Computed values

Mg5SSe4 (space group Immm), at 8 GPa by DFT-r2SCAN (remark: without LO-TO splitting) => highest phonon wavenumber at q = 0 (without LO–TO splitting) 354 cm^-1
CuRb3I2 (space group Immm), +1.5% biaxial strain in the (001) plane, other dimensions held by SG4 => minimum optical phonon frequency ω_min at the Γ point (imaginary modes negative) 35.02 cm^-1
W3Se2Te4 (space group P3m1) by optB88-vdW (remark: without LO-TO splitting) => highest phonon wavenumber at q = 0 (without LO–TO splitting) 273 cm^-1
TiCdAg2S2Se2 (space group Fmm2) by DFT (LDA) => hole effective mass (harmonic mean over directions) 0.751 m0
KAgCdSeS (space group P-1) by optB88-vdW (remark: doubtful: the cell and its end members may not have kept one structure) => mixing energy relative to KAgCdSe2 and KAgCdS2 in the P2/c structure -0.83 meV per atom
Ca3N2 (space group P-3m1), +2.4% biaxial strain in the (10-10) plane, other dimensions held by SOGGA => minimum optical phonon frequency ω_min at the Γ point (imaginary modes negative) 104.3 cm^-1
ZnCN2 (space group I-42d) by MS1 => calculated E_g (direct) 4.220 eV
V2CdCaO7 (space group C2) by DFT-r2SCAN => aggregate shear-wave velocity V_S 2.826 km/s, Debye temperature derived from elastic moduli 387.6 K
NbW4RuC6 (space group P-6m2) by DFT-PBEsol => formation energy from the elements -0.09 eV atom⁻¹
ZrBaN2 (space group R-3m) by DFT-HSE06 (remark: doubtful: it includes the strain energy of another functional's geometry) => formation energy from the elements -1.23 eV atom⁻¹
VNbLu2O8 (space group I-4) by DFT-r2SCAN (remark: doubtful) => hole effective mass (harmonic mean over directions) 2.700 m0
Mo2W (space group Cmmm) by DFT-PBEsol => V/N 15.5 Å^3/atom